Simulation summary

## TiSnSi$_2$O$_8$ in P3, No. 143, P3 order with 100% unlike pairs
PBE results
lattice constant a: 5.563 Å
lattice constant c: 9.314 Å
density: 2.333 g/cm³
mean distance to the nearest neighbour: 1.669 Å

## AlTaSe4 in P2/m
PBE+D3(BJ) results
formation energy: -0.7 eV per atom

## scandium gallium oxide ScGaO$_3$ in R32, No. 155
MACE-MPA-0 (machine-learned potential) results
shear modulus (Hill average): 76.41 GPa
Young's modulus (Hill average): 200.4 GPa
elastic constant C11: 304.9 GPa
elastic constant C12: 140.8 GPa
elastic constant C13: 112.0 GPa
elastic constant C33: 264.7 GPa

## Fe$_2$PtNi intermetallic in Pmmm, No. 47, -0.8% biaxial strain in the (010) plane
MACE-MPA-0 (machine-learned potential) results
energy relative to the unstrained cell: 1.050 meV/atom
mean in-plane stress, positive in tension: -1.664 GPa

## w-BN, -1.5% uniaxial strain along [0001]
HSE06@PBE results
theoretical band gap: 6.6 eV
measured: unstrained BN (phase not stated): band gap = 6.4 eV (300 K, indirect)

## barium cadmium arsenide Ba$_3$Cd$_2$As$_4$ in C2/m, No. 12, -1.2% uniaxial strain along [010]
PET-MAD-S 1.6+D3(BJ) (machine-learned potential) results
energy relative to the unstrained cell: 0.807 meV/atom
uniaxial stress, positive in tension: -0.762 GPa

## ordered HgS$_{0.5}$Te$_{0.5}$ in P3m1, No. 156, at 1.5 GPa
Stillinger-Weber (force field) results
volume: 28 Å³ per atom

## KCaZrTaO6 in F-43m, at 8 GPa
r2SCAN results
volume: 13 Å³ per atom

## NiAg$_3$ intermetallic in Pm$\bar{3}$m, No. 221
PBEsol results
remark: doubtful
density of states within about 0.2 eV of the Fermi level: 0.512 states/eV per atom

## NaCu7O4 in C2/m, +4.5% shear strain between [010] and [001]
PBE+D2 results
theoretical band gap: 0.8 eV

## Cs2SnBr6 in Fm-3m, on the lattice of Cs2SnI6
PET-OMat-S (machine-learned potential) results
elastic constant C11: 3.80 GPa
elastic constant C12: 0.65 GPa
elastic constant C44: -1.54 GPa

## CsCd4P3 in R-3m
r2SCAN results
remark: without LO-TO splitting
highest zone-center phonon frequency: 274 cm⁻¹